Simulation summary

We ran r²SCAN+rVV10 on the band of the antisymmetric Si-N stretch of NH bonded to two Si (2 modes per cell) at the reacting site before the step N-H* + MoF6 → N-MoF5* + HF on β-Si3N4(0001) surface terminated with 6.0 NH2 and 6.0 NH per nm² (1.5 nm² surface cell) (remark: such values missed their lab check in r2SCAN+rVV10; other bonds also changed, which the equation doesn't show; less sure, as it couples to atoms that were held) and found that its harmonic wave number of the lowest-energy mode in the band is 944 cm^-1, its maximum harmonic wavenumber among the band's modes is 952 cm^-1, its vibrational wavenumber (harmonic, probing field normal to the surface) is 952 cm^-1 and its harmonic frequency for in-plane polarization is 946 cm^-1.